First-principles data

Compound, Space group, Method, Shear modulus [GPa], Young's modulus [GPa]
Ca16Mg7MoBi16, P1, r²SCAN+rVV10, 21, 52